Computed values

Within r2SCAN with HSE06 band edges, a Zn-on-Sr antisite in SrZn2As2 in P-3m1, #164 (in the growth that favours it most) (remark: further charges may be stable) is found to have a formation energy with Fermi level in mid gap of 0.61 eV. Within r2SCAN+rVV10 with HSE06 band edges, N incorporated on the Se sublattice in Y2ZnSe4 spinel (in the growth that favours it most) is found to have a formation energy with Fermi level in mid gap of 2.13 eV. Within r2SCAN with HSE06 band edges, Rh vacancy in Ti2RhIrAs2 in Pm (site 1a at 0.19 0 0.56, in the growth that favours it most) is found to have a formation energy with Fermi level in mid gap of 1.58 eV. The Mg self-interstitial in MgZn7O8 in P3m1, #156 (in the growth that favours it most) was studied in r2SCAN with HSE06 band edges (remark: further charges may be stable), where its formation energy with Fermi level in mid gap equals 0.87 eV. Within r2SCAN with HSE06 band edges, a Ba vacancy in BaRh2Ge4S6 in Pbca, #61 (in the growth that favours it most) (remark: further charges may be stable) is found to have a formation energy with Fermi level in mid gap of 0.83 eV. A Ti vacancy in BaSr3Ti4O12 in P4/mmm, #123 (site 2h at 0.5 0.5 0.13, in the growth that favours it most) was studied in r2SCAN with HSE06 band edges (remark: By its imaginary polar vibration the perfect crystal would distort at 0 K, and these numbers are for the undistorted form), where its formation energy with Fermi level in mid gap equals 2.95 eV. A Sr vacancy in Sr3Sc2O6 in I4/mmm, #139 (site 4e at 0 0 0.18, in the growth that favours it most) was studied in r2SCAN with HSE06 band edges (remark: further charges may be stable), where its formation energy with Fermi level in mid gap equals 0.41 eV. Within r2SCAN with HSE06 band edges, Al on Zn's site in BeZnSn2As4 in I-4 (in the growth that favours it most) is found to have a formation energy with Fermi level in mid gap of 0.21 eV. Within r2SCAN with HSE06 band edges, interstitial H in Cu2HgSiTe2S2 in C2 (in the growth that favours it most) is found to have a formation energy with Fermi level in mid gap of 1.57 eV. F incorporated on the Te sublattice in Ag2Ga2TeSe3 in C2, #5 (in the growth that favours it most) was studied in r2SCAN+rVV10 with HSE06 band edges, where its formation energy with Fermi level in mid gap equals 1.61 eV. A S vacancy in AgScS2 in P-3m1, #164 (in the growth that favours it most) was studied in r2SCAN with HSE06 band edges (remark: further charges may be stable), where its formation energy with Fermi level in mid gap equals 2.47 eV. Cl on O's site in GaVO4 in Cmcm (site 8f at 0 0.24 0.03, in the growth that favours it most) was studied in r2SCAN with HSE06 band edges (remark: further charges may be stable), where its formation energy with Fermi level in mid gap equals 1.78 eV. Within r2SCAN with HSE06 band edges, Al incorporated on the Be sublattice in KBePO4 in Pna21, #33 (in the growth that favours it most) is found to have a formation energy with Fermi level in mid gap of 0.17 eV. As vacancy in LiBaAs in P-6m2 (in the growth that favours it most) was studied in r2SCAN+rVV10 with HSE06 band edges (remark: further charges may be stable), where its formation energy with Fermi level in mid gap equals 0.28 eV. Vanadium incorporated on the Pt sublattice in BaPt2S3 in P41212, #92 (in the growth that favours it most) was studied in r2SCAN with HSE06 band edges (remark: further charges may be stable), where its formation energy with Fermi level in mid gap equals 1.59 eV. Within r2SCAN+rVV10 with HSE06 band edges, Mg incorporated on the In sublattice in CuIn3P2Te2 in P-4m2, #115 (site 1d at 0 0 0.5, in the growth that favours it most) is found to have a formation energy with Fermi level in mid gap of 0.56 eV.